Computed values

r2SCAN+rVV10 gives bromine monofluoride (BrF) (#36) a density of 3.74 g/cm³, an energy above competing phases of 171 meV/atom and a cohesive energy of 1.65 eV/atom.
r2SCAN+rVV10 gives Mo3Bi (#223) a density of 12.03 g/cm³, an energy above competing phases of 491 meV/atom, a cohesive energy of 4.65 eV/atom and a states at Fermi level of 0.65 per eV per atom.
r2SCAN predicts that InAlSnO4 (#7) has a density of 5.88 g/cm³, an energy above competing phases of 75 meV/atom and a cohesive energy of 5.11 eV/atom.
r2SCAN+rVV10 predicts that Ti2Ni3As4 (#156) has a density of 6.89 g/cm³, a cohesive energy of 4.65 eV/atom and a states at Fermi level of 0.712 per eV per atom.